DFT results

hydroxyl-covered anatase TiO2(001) with a terminal OH density of 4.7 × 10¹⁴ cm⁻², surface Ti atom (bonded to 5 O, and to O of the adsorbate; 1.6 Å below the adsorbate-free surface's top heavy atom) beside the adsorbed product of the step OH* + HCOOH → O2CH* + H2O, adsorbed at a surface density of 0.78 × 10¹⁴ per cm² | HSE06 ΔSCF on r2SCAN+rVV10 geometries (remark: the real surface's full reconstruction is left out; its calibration, in a metal, may not carry over; the product may have lower forms; less sure for a transition metal in a compound) | Ti 2p3/2 core-level binding energy (CLBE, from the surface's pre-adsorption vacuum level, aligned to one measured peak): 463.96 eV